Within rev-vdW-DF2, W3VS8 (P-6m2) (on the lattice of W3VSe8) is found to have an average nearest-neighbour interatomic distance of 2.438 Å and a S-site bond length averaged over the 3 nearest neighbours of 2.438 Å. Within DFT-HSE06, wurtz-kesterite ZnAg₂SiS₄ (uniaxial [001] strain of +1.5%, laterally clamped) is found to have an average nearest-neighbour interatomic distance of 2.269 Å, a shortest Si nearest-neighbour distance of 2.134 Å and a longest Si–neighbour distance in the first coordination sphere of 2.139 Å.